Computed values

vdW-DF2 run on RbSrSb [P4/nmm, no. 129], (101)-oriented surface, 9.3 Å film finished: VBM depth below vacuum = 2.22 eV
SevenNet-0 (machine-learned potential) run on pyrite-type IrO2, Br_{O} center, 1 in 16 finished: ΔE_sub = 3.76 eV
HSE06 run on Mo2SSe3, Te_{Se} center (site 2 of 3) in a sheet, 1 in 18 (remark: doubtful) finished: E_vac − E_CBM = 4.03 eV
PET-MAD-S 1.6 (machine-learned potential) run on Ta2Al [I4/mcm, no. 140], (101)-oriented surface, 5.9 Å film finished: surface energy per unit area = 2.67 J/m^2